At the DFT (PBEsol) level, ZnPtY₂ [Fm3̄m] (wavelength: 633, thickness: 10) shows a metric chroma (C*) of 17, a planar-surface α_s of 41 %, a visible light transmittance of a 10 nm thick film of 53 % and a hyperbolic bandwidth of 0.00 eV.
According to DFT (PBEsol), AlRu₂TcY₂ [C2/m] (wavelength: 450, thickness: 10) has a metric chroma (C*) of 2, a planar-surface α_s of 35 %, a luminous transmittance in daylight (10 nm film) of 19 %, a hyperbolic bandwidth of 0.00 eV and an absolute reflectance anisotropy between polarizations at 450 nm of 9 points.
At the r2SCAN meta-GGA level, Ca3PbSn2 [Cmcm] shows a metric chroma (C*) of 2, a lightness index L* of 75, a CIELAB red–green component of 1, a CIE b* of -2, a lowest principal plasma energy of 2.34 eV and a reflectance at 555 nm of 48 %.
At the DFT (PBEsol) level, SnNiTe [F4̄3m] (wavelength: 633, thickness: 10) shows a metric chroma (C*) of 2, a planar-surface α_s of 36 %, a luminous transmittance in daylight (10 nm film) of 14 %, a hyperbolic bandwidth of 0.00 eV, an absolute reflectance anisotropy between polarizations at 633 nm of 0 points and an average C_abs/V of a small sphere in water (λ = 400–700 nm) of 10.5 μm² per μm³.
At the DFT (PBEsol) level, SnIn₃CuPt [Pmm2] (wavelength: 900, thickness: 10) shows a metric chroma (C*) of 2, a planar-surface α_s of 27 %, a luminous transmittance in daylight (10 nm film) of 17 %, a hyperbolic bandwidth of 0.00 eV and an absolute reflectance anisotropy between polarizations at 900 nm of 7 points.
At the DFT (PBEsol) level, AlSr₂SiC₆ [P6̄m2] (wavelength: 532, thickness: 10) shows a metric chroma (C*) of 15, a planar-surface α_s of 51 %, a luminous transmittance in daylight (10 nm film) of 48 %, a hyperbolic bandwidth of 0.00 eV and an absolute reflectance anisotropy between polarizations at 532 nm of 11 points.
According to r2SCAN meta-GGA, PdAsS [Pmn2₁] (wavelength: 517, thickness: 200) has a metric chroma (C*) of 5, a planar-surface α_s of 51 %, a luminous transmittance in daylight (200 nm film) of 0.0 %, a hyperbolic bandwidth of 0.00 eV and an absolute reflectance anisotropy between polarizations at 517 nm of 10 points.
According to r2SCAN+rVV10, CoSe₂Cl₂ [P2/m] (wavelength: 2000, thickness: 10) has a metric chroma (C*) of 5, a planar-surface α_s of 61 %, a luminous transmittance in daylight (10 nm film) of 53 %, a hyperbolic bandwidth of 1.09 eV and an absolute reflectance anisotropy between polarizations at 2000 nm of 67 points.
At the r2SCAN meta-GGA level, TlY₂Ge₂ [P4/mbm] (wavelength: 390, thickness: 10) shows a metric chroma (C*) of 4, a planar-surface α_s of 43 %, a visible light transmittance of a 10 nm thick film of 22 % and a hyperbolic bandwidth of 0.00 eV.
According to r2SCAN meta-GGA, PdMo₄Nb₅ [P4/mmm] (wavelength: 633, thickness: 10) has a metric chroma (C*) of 5, a planar-surface α_s of 33 %, a luminous transmittance in daylight (10 nm film) of 17 %, a hyperbolic bandwidth of 0.00 eV, an absolute reflectance anisotropy between polarizations at 633 nm of 3 points and an average C_abs/V of a small sphere in water (λ = 400–700 nm) of 11.2 μm² per μm³.
According to r2SCAN+rVV10, Lu₂GeC [P6₃/mmc] (wavelength: 450, thickness: 10) has a metric chroma (C*) of 1, a planar-surface α_s of 47 %, a luminous transmittance in daylight (10 nm film) of 32 %, a hyperbolic bandwidth of 0.78 eV and an absolute reflectance anisotropy between polarizations at 450 nm of 5 points.
At the r2SCAN meta-GGA level, Hf2NCl2 [R-3m] (wavelength: 633, thickness: 10) shows a metric chroma (C*) of 11, a planar-surface α_s of 48 %, a visible light transmittance of a 10 nm thick film of 67 % and a hyperbolic bandwidth of 1.21 eV.
At the DFT (PBEsol) level, ScGeSi [Cmcm] (wavelength: 633, thickness: 10) shows a metric chroma (C*) of 1, a planar-surface α_s of 37 %, a luminous transmittance in daylight (10 nm film) of 20 %, a hyperbolic bandwidth of 0.00 eV, an absolute reflectance anisotropy between polarizations at 633 nm of 7 points and an average C_abs/V of a small sphere in water (λ = 400–700 nm) of 13.4 μm² per μm³.
At the r2SCAN meta-GGA level, TcReTi [P3̄m1] shows a metric chroma (C*) of 3, a lightness index L* of 83, a CIELAB red–green component of -1, a CIE b* of 3, a lowest principal plasma energy of 4.63 eV and a planar-surface α_s of 34 %.
According to DFT (PBEsol), PdRhSi [F4̄3m] (wavelength: 633, thickness: 10) has a metric chroma (C*) of 14, a planar-surface α_s of 39 %, a luminous transmittance in daylight (10 nm film) of 27 %, a hyperbolic bandwidth of 0.00 eV, an absolute reflectance anisotropy between polarizations at 633 nm of 0 points and an average C_abs/V of a small sphere in water (λ = 400–700 nm) of 20.3 μm² per μm³.
According to DFT (PBEsol), Tl₂Hg₂Ba [P4/nmm] (wavelength: 532, thickness: 10) has a metric chroma (C*) of 1, a planar-surface α_s of 38 %, a visible light transmittance of a 10 nm thick film of 23 % and a hyperbolic bandwidth of 0.00 eV.
According to DFT (PBEsol), PtLiSb [F4̄3m] (wavelength: 633, thickness: 10) has a metric chroma (C*) of 36, a planar-surface α_s of 26 %, a luminous transmittance in daylight (10 nm film) of 63 %, a hyperbolic bandwidth of 0.00 eV, an absolute reflectance anisotropy between polarizations at 633 nm of 0 points and an average C_abs/V of a small sphere in water (λ = 400–700 nm) of 43.8 μm² per μm³.
According to DFT (PBEsol), Ga₇Nb₂C [R3̄m] (wavelength: 532, thickness: 10) has a metric chroma (C*) of 4, a planar-surface α_s of 20 %, a luminous transmittance in daylight (10 nm film) of 10 %, a hyperbolic bandwidth of 0.00 eV and an absolute reflectance anisotropy between polarizations at 532 nm of 5 points.
According to DFT (PBEsol), MgY₂Te₂ [P4/nmm] (wavelength: 633, thickness: 10) has a metric chroma (C*) of 13, a planar-surface α_s of 48 %, a luminous transmittance in daylight (10 nm film) of 39 %, a hyperbolic bandwidth of 0.33 eV and an absolute reflectance anisotropy between polarizations at 633 nm of 2 points.
At the r2SCAN meta-GGA level, Th₂BiSbN₂ [Pccm] (wavelength: 1064, thickness: 10) shows a metric chroma (C*) of 13, a planar-surface α_s of 42 %, a luminous transmittance in daylight (10 nm film) of 70 %, a hyperbolic bandwidth of 1.67 eV and an absolute reflectance anisotropy between polarizations at 1064 nm of 69 points.
At the DFT (PBEsol) level, Pd3Si [I4/mcm] (wavelength: 633, thickness: 10) shows a metric chroma (C*) of 6, a planar-surface α_s of 39 %, a luminous transmittance in daylight (10 nm film) of 19 %, a hyperbolic bandwidth of 0.00 eV, an absolute reflectance anisotropy between polarizations at 633 nm of 1 points and an average C_abs/V of a small sphere in water (λ = 400–700 nm) of 14.7 μm² per μm³.
At the DFT (PBEsol) level, Hg₃Mg₄P₂ [P3̄m1] (wavelength: 532, thickness: 10) shows a metric chroma (C*) of 3, a planar-surface α_s of 32 %, a visible light transmittance of a 10 nm thick film of 16 % and a hyperbolic bandwidth of 0.00 eV.
At the r2SCAN meta-GGA level, AlNiZr [P6̄2m] (wavelength: 633, thickness: 10) shows a metric chroma (C*) of 2, a planar-surface α_s of 43 %, a luminous transmittance in daylight (10 nm film) of 17 %, a hyperbolic bandwidth of 0.29 eV, an absolute reflectance anisotropy between polarizations at 633 nm of 2 points and an average C_abs/V of a small sphere in water (λ = 400–700 nm) of 11.6 μm² per μm³.
According to DFT (PBEsol), Al₂ZnMg [Cmcm] (wavelength: 532, thickness: 10) has a metric chroma (C*) of 2, a planar-surface α_s of 20 %, a luminous transmittance in daylight (10 nm film) of 8 %, a hyperbolic bandwidth of 0.00 eV and an absolute reflectance anisotropy between polarizations at 532 nm of 4 points.